Within r²SCAN+SOC, Ca5Ag (C2/m) is found to have an electronic DOS in a window of about ±0.4 eV centered on the Fermi energy of 1.006 states/eV per atom.

Li_i (q = 0) in rhombohedral ClCsF6 (R-3, No. 148) (supercell of 24 atoms) was studied in RS-DDH, where its calculated widest gap in the density of states around E_F equals 5.324 eV, its calculated energy separation between the highest filled and lowest empty states equals 5.324 eV, its cell spin magnetic moment equals 1 μB and its highest spin magnetic moment among all atomic sites equals 0.526 μB.

Within LDA, Se_Br in tetragonal Br2K4O (I4/mmm, No. 139) (1 in every 10 substituted) is found to have a cell spin magnetic moment of 0.999 μB and a highest spin magnetic moment among all atomic sites of 0.157 μB.

cubic F6FeZr (Fm-3m, No. 225) was studied in r2SCAN, where its electronic DOS in a window of about ±0.4 eV centered on the Fermi energy equals 0.502 states/eV per atom, its spin polarisation near the Fermi level equals -100 % and its highest spin magnetic moment among all atomic sites equals 3.656 μB.

A sheet of MoSSe (Pnnm) (2 layers) was studied in MVS, where its electron affinity χ equals 4.20 eV.

The (001) surface of PdAu3Sn6 (P21/c) (19.2 Å film) was studied in HSE06 (remark: doubtful: the cells may differ in a second way, such as a distortion that only some of them made, so their differences needn't come from the stated change), where its work function equals 4.14 eV.

The (010) surface of La6C2N (C2/m) (7.3 Å film) was studied in PBEsol, where its calculated band gap equals 0.00 eV.

Within PBEsol, hexagonal AgGdSi (P-62m, No. 189) is found to have a lattice parameter a of 6.986 Å and a lattice parameter c of 4.187 Å.

The (100) surface of In5PAs2Sb2 (I-4m2) (4.4 Å film) was studied in HSE03, where its calculated band gap equals 1.33 eV.

Within vdW-DF, the (10-10) face of hexagonal InPdTi (P-62m, No. 189) (thickness t = 4.4 Å) is found to have an electronic DOS in a window of about ±0.2 eV centered on the Fermi energy of 1.114 states/eV per atom, a spin polarisation near the Fermi level of 21.28 % and a highest spin magnetic moment among all atomic sites of 0.533 μB.

Within HSE06, Ge_B in rhombohedral B2O6PtSr (R-3, No. 148) (with 25% germanium) is found to have a calculated widest gap in the density of states around E_F of 1.846 eV, a calculated energy separation between the highest filled and lowest empty states of 1.671 eV, a cell spin magnetic moment of 1 μB and a highest spin magnetic moment among all atomic sites of 0.171 μB.

Ti2NbPd (P4/mmm) was studied in PET-OMat-S (machine-learned potential), where its enthalpy of formation equals -0.33 eV per atom.

Within r2SCAN, the (010) face of orthorhombic Ge6NiY2 (Amm2, No. 38) (thickness t = 4.0 Å) is found to have an electronic DOS in a window of about ±0.2 eV centered on the Fermi energy of 0.501 states/eV per atom.

Within PBEsol+DMFT, TaTiRu6 (Pmm2) is found to have a largest long-lived d-shell local moment in the paramagnetic state of 0.116 μB, a highest instantaneous on-site magnetic moment of the d electrons of 1.562 μB and an effective mass enhancement of 1.166.

monoclinic HfO7Si2V (C2, No. 5) was studied in B1WC, where its calculated widest gap in the density of states around E_F equals 2.938 eV, its calculated energy separation between the highest filled and lowest empty states equals 2.938 eV and its highest spin magnetic moment among all atomic sites equals 2.645 μB.

Within r²SCAN+D3(BJ), HfSnS4 (P-3m1) is found to have a lattice parameter a of 3.639 Å and a lattice parameter c of 23.62 Å.

Within HISS+SOC, a two-dimensional structure of orthorhombic silicon monotelluride (Cmc21, No. 36) (N = 2 layers) is found to have a calculated direct band gap of 1.376 eV.

Va_Pt (q = 0) (site 2 of 4) in tetragonal BiIn2Pt9 (P4/mmm, No. 123) (supercell of 24 atoms) was studied in r2SCAN, where its electronic DOS in a window of about ±0.4 eV centered on the Fermi energy equals 0.452 states/eV per atom.

The (11-20) face of trigonal MgSSe2Zn2 (P3m1, No. 156) (thickness t = 6.0 Å) was studied in PET-MAD-S 1.6 (machine-learned potential), where its surface energy γ equals 0.50 J m⁻².

Sb_Sc in trigonal discandium carbide (P-3m1, No. 164) (1 in every 18 substituted) was studied in MACE-MPA-0 (machine-learned potential), where its substitution energy equals 1.07 eV.

Within TM, vanadium on a lattice site in cubic copper (Fm-3m, No. 225) (with 6.25% vanadium) is found to have an electronic DOS in a window of about ±0.4 eV centered on the Fermi energy of 0.448 states/eV per atom, a spin polarisation near the Fermi level of 14.79 %, a cell spin magnetic moment of 2.475 μB and a highest spin magnetic moment among all atomic sites of 1.711 μB.

Within MACE-MPA-0 (machine-learned potential), Pd_Ni (q = 0) (site 2 of 7) in orthorhombic CoNi10Pd (Imm2, No. 44) (36 atoms per supercell, pure elements as reference) is found to have a formation enthalpy of 0.19 eV.

As measured, AgCl (Fm-3m) has an electron affinity of 3 eV. The (110) face of tetragonal silver(I) chloride (P42/mnm, No. 136) (thickness t = 12.5 Å) was studied in HSE06 (remark: doubtful: the cells may differ in a second way, such as a distortion that only some of them made, so their differences needn't come from the stated change), where its electron affinity χ equals 4.45 eV.

monoclinic S6TaW2 (Cm, No. 8) was studied in r²SCAN+D3(BJ) (remark: doubtful: the average over energy may be far from the value at the Fermi level itself, and can even change the other way), where its electronic DOS in a window of about ±0.4 eV centered on the Fermi energy equals 0.262 states/eV per atom.

Within r²SCAN+D3(BJ)-ATM, a two-dimensional structure of orthorhombic zirconium fluoride (Ccce, No. 68) (N = 2 layers) is found to have a hole conductivity effective mass (directional harmonic mean) of 2.134 m₀.

Within LDA, the (100) face of tetragonal Au2CoZn5 (I4/mmm, No. 139) (thickness t = 9.8 Å) (remark: doubtful: it includes the strain energy of another functional's geometry) is found to have a surface energy γ of 1.93 J m⁻².

Within PBEsol, orthorhombic Ag3Ca4Co2CuO4S4 (C222, No. 21) (remark: doubtful: the cell and its end members may not have kept one structure) is found to have a mixing enthalpy with respect to I4/mmm Ca2Cu2CoO2S2 and I4/mmm Ca2Ag2CoO2S2 of 15.57 meV atom⁻¹.

Within PBEsol, the (11-20) surface of HgInPSe (R3m) (8.4 Å film) is found to have an electron affinity χ of 4.39 eV.

ZrTi5BSb2 (Amm2) was studied in r2SCAN, where its density equals 6.202 g/cm3, its mean nearest-neighbor separation equals 2.565 Å, its lattice parameter a equals 3.619 Å, its b lattice parameter equals 12.33 Å, its lattice parameter c equals 7.019 Å and its average bond length from Ti to its 2 closest atoms equals 2.526 Å.

Within r2SCAN, a (001) film of WMoIrAg (about 10 Å thick (on the ordered crystal's own axes), with Ta for the outermost Mo) is found to have an electronic DOS in a window of about ±0.2 eV centered on the Fermi energy of 0.599 states/eV per atom.

Within r²SCAN+D3(BJ)-ATM, Va_Sn (q = 0) (next to 2 Si and 2 Sn) in orthorhombic ordered Sn0.5Ge0.125Si0.375 (Amm2, No. 38) (32 atoms per supercell, pure elements as reference) is found to have a formation enthalpy of 2.68 eV.

Mg2Ge2SbAs3 (C2) was studied in r2SCAN, where its hole conductivity effective mass (directional harmonic mean) equals 0.167 m₀ and its mixing enthalpy with respect to I-42d MgGeAs2 and I-42d MgGeSb2 equals 13.12 meV atom⁻¹.